Simulation summary

We ran r2SCAN+rVV10 on a neutral As vacancy (9-fold site) in HfZrGe2As2 (space group P4mm) (24-atom cell) and found that its density of electronic states g(E) within roughly 0.4 eV on either side of the Fermi level is 0.357 states/eV per atom.